Calculated properties

* TiSi3O8 (space group P3m1), +1.5% biaxial strain in the (10-10) plane: DFT-r2SCAN unit-cell edge length c 9.090 Å, ρ_calc 1.910 g/cc, average nearest-neighbor distance 1.631 Å, shortest Ti nearest-neighbour distance 1.772 Å, d_max from Ti to its first coordination shell 1.838 Å, strain along the (10-10) plane normal -1.621 %
* Cd2YCP (space group P4mm, No. 99), at the lattice parameters of Mg2YCP: DFT-r2SCAN density of states within about 0.2 eV of the Fermi energy 0.147 states/eV per atom
* iron (space group Fm-3m, No. 225): DFT-PBEsol (remark: doubtful) total magnetic moment per atom 0.4 Bohr magnetons per atom [expt.: Fe (α, bcc): saturation moment per atom 2.2 μB (low temperature)]
* ScGe2SbTe5 (space group P3m1, No. 156): DFT-r2SCAN (remark: doubtful: it includes the strain energy of another functional's geometry) heat of formation -0.4 eV/atom